DFT results

hydroxylated w-ZnO(0001) with 5.6 bridging OH nm⁻², reaction Ru(EtCp)2 → Ru(EtCp)* + EtCp* (Ru(EtCp)2 = bis(ethylcyclopentadienyl)ruthenium), 1.08 nm² periodic slab model
functional: HSE06-D3(BJ)//r2SCAN+rVV10
remark: not checked against measurements; the polar slab has an unscreened field
reaction energy (from the separated reactants to the adsorbed products): -0.83 eV

fully OH-covered 4H-SiC(0001) with one OH on each top Si site, reaction O-H* + Ru(PhEt)(Et-chd) → O-Ru(Et-chd)(PhEt·H)* (Ru(PhEt)(Et-chd) = (1-ethyl-1,4-cyclohexadiene)(ethylbenzene)ruthenium), 10 Pa gas pressure, 0.98 nm² cell
functional: transition-state theory on rev-vdW-DF2//r2SCAN+rVV10
remark: this method missed its lab check on sticking probabilities; a lower path may exist; crowded by its periodic images; on the hexagonally stacked one of this polytype's two terraces; with estimated vibrations
log10 of the rate constant of the reaction from the adsorbed state in s⁻¹ (250 °C): -9.1

clean Cu(111) surface, reaction HfCp(OMe)3 → Hf(OMe)3* + C5H5* (HfCp(OMe)3 = (cyclopentadienyl)trimethoxohafnium), 10 Pa gas pressure, 0.88 nm² cell
functional: transition-state theory on optB88-vdW//r2SCAN+rVV10
remark: r2SCAN+rVV10 missed its lab check on sticking probabilities; crowded by its periodic images
log10 of the reverse rate constant in s⁻¹ (250 °C): -0.4

bare Ru(0001), reaction TiI4 → TiI3* + I* at a full inhibitor layer of aniline (bound by aniline → C6H6N* + ½ H2; 1.9 per nm²), 1.57 nm² cell, gas at 10 Pa
functional: transition-state theory on optB88-vdW//r2SCAN+rVV10
remark: not checked against measurements; from a constrained structure, not a true saddle; other bonds change too; the inhibitors move aside, over an unknown barrier; with estimated vibrations
log10 of the reverse rate constant in s⁻¹ (400 °C): 12.2
log10 of the reaction probability per collision (400 °C): 0.0